First-principles data

1. tetragonal Ag2ZnGeS4 (#121): HSE06 electron effective mass 0.20 m₀
2. rhombohedral MgHg3ZnTe5 (#160), +2.4% [11-20] uniaxial strain: r2SCAN volume per atom 34.0 Å3/atom
3. monoclinic Rh10SnPb (#12), uniaxial strain ∥ [100]: +2%, transverse dimensions constant: PBEsol lowest optical phonon frequency at Γ (imaginary shown as negative) 75.00 1/cm
4. hexagonal InGaO3, biaxially strained by +1.6% in the (11-20) plane: r2SCAN lattice strain Δd/d_0 of the (11-20) planes -1.502 %